Simulation summary

[r²SCAN] NbMoN2 (space group P-6m2), Ta substituting for Nb, 1 in 8: lattice constant a = 2.915 Å, c-axis length = 11.38 Å, average bond length at the dopant site (6 nearest neighbors) = 2.204 Å, per-atom volume change ΔV/V0 = -0.028 %